cubic AsB (F4̄3m, no. 216), Y at the B position (Y_B), uncharged defect, yttrium relaxed away from the ideal site, effectively an interstitial with an adjacent vacancy; PBEsol (partly with r2SCAN force constants) + T-matrix (remark: not checked against measurements; from a small supercell, whose images affect the defect strongly); frequency of resonant phonon scattering 2.4 THz
gaseous aminotrimethylsilane (SiMe3(NH2)), Si atom (bonded to N and 3 C), isolated molecular species; r2SCAN on r2SCAN+rVV10 geometries; ground-state QTAIM charge of Si 2.88 e; net Bader charge of the core-ionized silicon atom, core-hole charge included 2.20 e
amorphous Si₃N₄ with 4.3 NH₂ and 4.3 NH per 100 Å² of surface, reaction N-H* + HfCp(NMe2)3 → N-Hf(C5H5)(NMe2)2* + HNMe2 (HfCp(NMe2)3 = (cyclopentadienyl)tris(dimethylamido)hafnium) at a full inhibitor layer of butylamine (bound by BuNH2 → C4H11N*; 1.7 per nm²), less one molecule per cell,, 1.16 nm² supercell; rev-vdW-DF2//r2SCAN+rVV10 (remark: not checked against measurements; a spectator ligand has slipped on or left its metal; its edge-sharing tetrahedra may be unusually reactive; one patch of a glass that a learned potential made; the slab has a lower form); reaction energy from the separated reactants to the adsorbed products -0.73 eV
the reaction NH2* + O* → NH* + OH* on Ru/Si-terminated CsCl-type RuSi(110); harmonic transition-state theory on optB88-vdW//rev-vdW-DF2 (remark: the same calculation in rev-vdW-DF2 missed its lab check on barriers); lg(k_rev/s⁻¹) at 300 °C, site-normalised, unit coverages 5.7
the reaction PH* → H* + P* on Al-terminated RuAl(100); r2SCAN+rVV10//rev-vdW-DF2 (remark: not checked against measurements); reaction energy relative to isolated adsorbed species, without coadsorbate interactions -0.57 eV
Si-terminated bare CoSi₂(111) surface (outermost trilayer Si-Co-Si), surface Co atom (bonded to 7 Si, and to C of the adsorbate; 0.2 Å below the adsorbate-free surface's top heavy atom; one of 2 alike) beside reacted Co2(CO)8 (split into 2 × C4CoO4 (on Co and Si)), areal coverage of 0.91 per square nanometer; RPBE ΔSCF on r2SCAN+rVV10 geometries (remark: its lab check passed, but had no case like this; other products may be lower); XPS chemical shift of Co 2p3/2 from the substrate component 0.31 eV
Si(111):H with one H per top Si, etch step (*Si)GeBr3 + HF(g) → *SiH + GeBr3F(g) (HF breaking the last Ge-Si back bond), 1.15 nm² surface cell; transition-state theory on RPBE//r2SCAN+rVV10 (remark: r2SCAN+rVV10 missed its lab check on barriers; a lower path may exist); log10 of the rate of passing over the activation barrier in s⁻¹ per available site, gas reactant at 1 Torr, 25 °C -33.6; log10 of the rate of passing over the activation barrier in s⁻¹ per available site, gas reactant at 1 Torr, 250 °C -18.0; log10 of the rate of passing over the activation barrier in s⁻¹ per available site, gas reactant at 1 Torr, 600 °C -9.5
third transition state in the aqueous cleavage of the Si-As bond of SiH2(OH)-AsH2 (a cluster model of arsenic-doped silicon) by F⁻, 3 further explicit waters, etchant at 1 mol/L, associative path; at this point: H transfer; B3LYP-D4/C-PCM; r(Si–As_leaving) 4.151 angstrom; abs(ν_imag) 1026 1/cm
gas-phase dissociative electron attachment e⁻ + CH3CF=CH2 → CH2=CF⁻ + CH3, parent molecule: 2-fluoropropene; CCSD(T)//ωB97X-D3(BJ) (remark: not checked against measurements); minimum energy thermochemically required for the reaction at 0 K 3.00 eV
fluorinated α-Al2O3(0001), with 15.3 F per nm², top Al atom (originally bonded to 3 O and 3 F) carrying 2 hfac (the surface has 2 F fewer), 1.37 nm² cell; r2SCAN+rVV10; Bader charge on Al 2.62 e; combined Bader charge of the ligands -1.70 e; outward displacement of the Al atom 2.77 angstrom; smallest bond length linking the aluminum atom to the surface 1.73 angstrom; number of remaining Al–surface bonds 1
low-density amorphous InGaZnO₄ (4.75 g/cm³), O atom (bonded to 2 In and 1 Ga; 2.97 Å from the defect) at interstitial H (charge -1; as a hydroxyl; nearest metals Ga at 2.3 Å, Zn at 2.4 Å, In at 2.6 Å, Zn at 2.9 Å and In at 3.0 Å); HSE06 on r2SCAN geometries (remark: such values missed their lab check; a learned potential made the glass; metals trap two of the electrons, and in HSE06 such forms are almost never as stable as charge +1); ¹⁷O quadrupole coupling constant (C_Q) 6.46 MHz
wurtzite Al₀.₉₁₇Mg₀.₀₅₆Ta₀.₀₂₈N, 180° domain wall, (101̄0) wall plane, IDB* zigzag wall, one random alloy configuration, 216-site supercell; r2SCAN+rVV10 (remark: not checked against measurements); E_DW 238 mJ/m²; mean areal energy barrier for flat-wall motion over one step 528 mJ/m²
removal of PH₃ from gaseous W(CO)₃(PH₃) to leave W(CO)₃; ωB97M-V//ωB97X-D3(BJ) (remark: not checked against measurements); D_0 1.52 eV
gas-phase dissociative electron attachment e⁻ + C2HF3 → CHF=CF⁻ + F, parent molecule: trifluoroethylene; B2GP-PLYP-D3(BJ)//ωB97X-D3(BJ) (remark: not checked against measurements); minimum energy thermochemically required for the reaction at 0 K 3.44 eV
free-standing (100) slab of polar orthorhombic (Pca21) ZrO₂ with 6 cation layers, polar c axis, 2 O replaced with F (2 F per O) on each face of a 26 Å² surface cell; r2SCAN+rVV10 (remark: not checked against measurements); tensile surface stress along the 5.06 Å in-plane lattice vector (compression negative) 0.42 N/m; in-plane surface stress normal to the 5.06 Å lattice vector (positive = tensile) -0.45 N/m; magnitude of the surface stress f_xy (x along the 5.06 Å cell edge) 0.77 N/m
ruthenium-electrode stack, Ru(0001)/a-HfO₂/Ru(0001), with one oxygen vacancy, 2.3 Å from the outermost atomic plane of the electrode at interface 2, coordinated by 3 Hf and 1 Ru, 10.5×10¹³ cm⁻²; HSE06 (remark: one site in one model; the defect moves or rebonds away from this site; includes another atom's leaving its site; run without spin); number of electrons transferred from the defect to the electrode (Bader) 0.93